{"compound": "SrNiSn", "space_group": "C2/m", "method": "r²SCAN", "unit-cell edge length b [Å]": 4.402, "lattice parameter c [Å]": 5.686, "mean nearest-neighbour (NN) separation for strontium [Å]": 2.906}